DFT results

A surface Ti atom (bonded to 5 N, and to Si of the adsorbate; 0.1 Å below the adsorbate-free surface's top heavy atom) beside intact adsorbed Si2Cl6 on bare TiN (100) substrate (coverage 0.86 per nm²) was studied in r²SCAN+rVV10 (remark: partly dissociated, with a bond stretched by over 18%), where its min. Ti-N bond distance equals 2.05 Å, its maximum bond distance r<sub>max</sub>(Ti–N) equals 2.22 Å and its Ti–Si(ads) bond length equals 2.70 Å.

Within r²SCAN+rVV10, a Ti atom (in C6H18N3Ti; bonded to 3 N, and to 3 Ru of the surface) of the adsorbed product of the step Ti(NMe2)4 → Ti(NMe2)3* + NMe2* on bare (0001)-oriented ruthenium surface (coverage 0.99 per nm²) (remark: the product may have lower forms) is found to have a min. Ti-N bond distance of 1.92 Å, a maximum bond distance r<sub>max</sub>(Ti–N) of 2.04 Å, a distance from Ti to the nearest surface Ru atom of 2.49 Å, a longest Ti–Ru(surf) bond length of 2.76 Å and a perpendicular height above the outermost heavy atom of the adsorbate-free substrate of 2.2 Å.

A Ti atom (bonded to 4 N, and to O of the surface) of intact adsorbed Ti(NMe2)4 on a-InGaZnO<sub>4</sub> with OH coverage of 6.9 nm⁻² (coverage 0.86 per nm²) was studied in r²SCAN+rVV10 (remark: one small patch, and a learned potential made the glass; the surface is metastable, as it has a lower form), where its min. Ti-N bond distance equals 1.89 Å, its maximum bond distance r<sub>max</sub>(Ti–N) equals 2.17 Å, its adsorbate–surface Ti–O bond length equals 2.07 Å and its perpendicular height above the outermost heavy atom of the adsorbate-free substrate equals 1.0 Å.